## H-covered Si(110) with one adatom bound to each topmost Si, etch step (*Si)(*SiH)2SiF + HF(g) → (*SiH)2SiF2 + *SiH (HF breaking the Si-Si back bond), lateral cell size: 1.25 nm²
HSE06-D3(BJ)//r2SCAN+rVV10 with a CCSD(T) cluster correction results
remark: not checked against measurements
energy change on adsorption of the intact reactant (negative if bound): -0.25 eV
reaction energy from separated reactants to product: -0.94 eV

## α-cristobalite SiO2(101) with 4.9 single silanols per nm², reaction O-HfCl2(OH)* + H2O → O-HfCl(OH)2* + HCl (co-reactant's ligand exchange; following O-H* + HfCl4 → O-HfCl3* + HCl and then O-HfCl3* + H2O → O-HfCl2(OH)* + HCl; the grafted Hf is bonded to one O and one OH of the surface), 1.63 nm² cell
HSE06-D3(BJ)//r2SCAN+rVV10 results
remark: not checked against measurements
energy of adsorption before reaction, with negative values for bound states: -0.84 eV
E$_{rxn}$ (separated products vs. separated reactants): 0.36 eV
E(adsorbed products) − E(separated reactants), before desorption: 0.02 eV
product desorption energy: 0.34 eV